First-principles data

Crystal	Symmetry	Case	Theory	Remark	Result	experiment
SrCu2O2	No. 70	-	WC	-	calculated maximum gap around the Fermi energy 1.739 eV; calculated electronic gap between occupied and empty levels 1.739 eV	SrCu2O2 (phase not stated): band gap = 3.3 eV (approximate, p-type)
SnGe3O6	No. 146	-	rev-vdW-DF2	-	highest zone-center phonon frequency of the computed cell 623.6 cm^-1; optical transition energy (median) 6.778 eV; formation energy referenced to the R-3 phases of Sn2O3 and Ge2O3 58.17 meV atom⁻¹; orientationally averaged effective hole mass (harmonic average) 1.197 m₀	-
ZnBi2F12	-	O replacing F (O_F) (site 2 of 6) in a sheet, 8.33% O-doped	HSE06	-	ionization potential 11.41 eV	-
Zn4STe3	I-42m	(100) surface, 5.9 Å film	HSE06	-	calculated lowest direct band-gap energy E_dir 2.191 eV	-
Bi3Te2S	No. 164	Zn replacing Bi (Zn_Bi) (next to 3 S), 1-in-18 replacement	optB88-vdW	doubtful: it includes the strain energy of another functional's geometry	substitutional energy 0.12 eV	-
Zr8C3N2	C2/m	P substituting for C (site 2 of 2), 1 in 6	r²SCAN	-	unit cell dimension a 11.53 Å; b 6.670 Å; lattice constant c 5.785 Å; doped-site bond distance d_avg, averaged over the 6 nearest neighbours 2.444 Å; change in cell volume per atom 2.559 %	-
Mg5NiRh5P	No. 12	closely spaced dopants	r²SCAN	-	density of electronic states g(E) within roughly 0.4 eV on either side of the Fermi level 0.303 states/eV per atom; E_int of the pair (< 0 for attraction) 0.102 eV	-
CuAl2O4	No. 70	Ni replacing Cu (Ni_Cu), 1-in-4 replacement	r²SCAN	-	spin polarization P close to the Fermi level -96.21 %; total spin moment ms of the cell 5 μ_B; max. atomic spin moment ms 1.829 μ_B	-